Calculated properties

O at the Σ3(112)[1-10] symmetric tilt GB in fcc Ir, 1.38 solute atoms per nm² | r2SCAN (remark: this method missed its lab check) | segregation energy at the most stable site, relative to the most stable site in bulk Ir (negative = bound): -0.66 eV
S diffusion along the coincidence interface of Ir(111) with bcc Ta(110), matched at 6:5 surface cells, rotated by 19.5°, Ta strained by 0.8% and -1.3% | PBEsol (remark: the same calculation in r2SCAN missed its lab check; an idealized interface; metastable, as the host can rebuild around the defect; the defect probably lies lower away from the interface) | energy of the segregated solute minus that at its most stable site in bulk Ir: -1.55 eV